First-principles data

crystal & system & functional & remark & surface work function in the presence of the adsorbate [eV] \\
\hline
clean Ru(0001) surface & intact adsorbed WCl5, θ = 0.99 nm⁻² & r2SCAN on r2SCAN+rVV10 geometries & at best metastable, as a reacted form is lower & 5.51 \\
clean Ir(111) surface & reacted SiMe2Cl2 (split into C2H6ClSi (on Ir) and Cl (on Ir)), θ = 0.98 nm⁻² & r2SCAN on r2SCAN+rVV10 geometries & other products may be lower & 4.80 \\
O(2×1)/Mo(110) with threefold-hollow adsorption at θ_O = 0.5 & intact adsorbed MeSH, θ = 0.89 nm⁻² & r2SCAN on r2SCAN+rVV10 geometries & at best metastable, as a reacted form is lower & 4.31 \\
bare Cu(111) & reacted SnCl4 (split into Cl2Sn (on Cu) and 2 × Cl (on Cu)), coverage 1.14 per nm² & r2SCAN on r2SCAN+rVV10 geometries & other products may be lower & 4.86 \\